{"compound": "WAg", "space_group": "Pm-3m", "method": "PET-OMat-S (machine-learned potential)", "formation energy [eV/atom]": 1.18}
{"compound": "Sn2GeSi7", "space_group": "Imm2", "method": "PET-OMat-S (machine-learned potential)", "formation energy [eV/atom]": 0.10}
{"compound": "Co3PO4F3", "space_group": "R3", "method": "DFT (PBE)", "formation energy [eV/atom]": -1.40}
{"compound": "CoNi3Sn4", "space_group": "R3", "method": "RPBE", "formation energy [eV/atom]": 0.08}
{"compound": "ZrGeSiO6", "space_group": "P2", "method": "DFT (PBEsol)", "formation energy [eV/atom]": -2.58}
{"compound": "GeBi2Sb2S7", "space_group": "P-3m1", "method": "rev-vdW-DF2", "formation energy [eV/atom]": -0.40}
{"compound": "RuRh", "space_group": "P3m1", "method": "DFT (PBEsol)", "formation energy [eV/atom]": 0.01}
{"compound": "Y2Sc2GaN5", "space_group": "R3m", "method": "DFT (PBE)", "formation energy [eV/atom]": -1.38}
{"compound": "SrAl2SnO6", "space_group": "R3", "method": "DFT (PBE)", "formation energy [eV/atom]": -2.47}
{"compound": "ZrTiN2", "space_group": "P-6m2", "method": "DFT (PBEsol)", "formation energy [eV/atom]": -1.83}
{"compound": "LiCdPtSn", "space_group": "F-43m", "method": "MACE-MPA-0 (machine-learned potential)", "formation energy [eV/atom]": -0.47}
{"compound": "HfSn3O8", "space_group": "Pmmm", "method": "DFT (PBEsol)", "formation energy [eV/atom]": -2.01}